Simulation summary

H-covered GaP(001), 2×2 reconstructed, reaction Ga(C2H5)3(g) + H* → Ga(C2H5)2* + C2H6(g) (exchange with a surface group; the molecule's C atom bonds to the surface group's H atom, and the rest of the molecule stays on the surface) at a surface P atom, each dimer carrying one hydrogen atom, supercell area 1.18 nm² | r2SCAN+rVV10 | d(C–H) at the TS (bond formed) 1.52 Å | TS bond length of the Ga–C bond that is cleaved 2.17 Å | TS bond length of the P–H bond that is cleaved 1.64 Å | lower bound on ν‡ (imaginary mode, absolute value) 938 cm-1
uncovered Ta(110) surface, reaction NMe2* → MeN=CH2* + H* (ligand's decomposition on a metal; following HNMe2 → NMe2* + H), A = 1.23 nm² per surface cell | r2SCAN+rVV10 (remark: the saddle may be that of another motion; the starting surface has a lower form) | TS bond length of the C–H bond that is cleaved 1.15 Å | lower bound on ν‡ (imaginary mode, absolute value) 56 cm-1